First-principles data

Cu₄K₄SSe₃ (Imm2)
functional: PBEsol
volume per atom: 22.9 A^3/atom

Cu₆MoTi (P4/mmm)
functional: PET-OMat-S (machine-learned potential)
volume per atom: 13.2 A^3/atom

CdPb₃Se₄ (C2/m), -0.75% biaxial strain in the (010) plane
functional: r²SCAN
volume per atom: 27.6 A^3/atom

AlGa₂N₂P (Imm2), +2.4% biaxial strain in the (001) plane
functional: PBEsol
volume per atom: 14.0 A^3/atom